Simulation summary

When the V_N-B_N complex in h-BN (at the measured lattice, charge +1, atom: B with 3 B at 1.60 to 1.67 Å, part of the defect) is calculated with DFT (r2SCAN) (remark: leaves out electrons in basins with no nucleus), the ground-state partial charge on boron from Bader analysis is 0.49 e.